Simulation summary

Compound & System & Functional & Remark & Quadrupole coupling C_Q of ⁶⁷Zn [MHz] \\
\hline
non-crystalline InGaZnO$_4$ & Zn atom (bonded to 5 O; to 4 O without the defect; 2.60 Å from the defect) at an O vacancy holding one H (charge +1; as H on metal; the missing O was bonded to 1 In, 1 Ga and 2 Zn; nearest metals Ga at 1.9 Å, In at 2.3 Å, Zn at 2.6 Å, Zn at 3.1 Å and In at 3.6 Å) & LAK on r2SCAN geometries & such values missed their lab check; a learned potential made the glass; includes a lasting rearrangement of the glass; the sign means little, as η is near 1 & -30.7 \\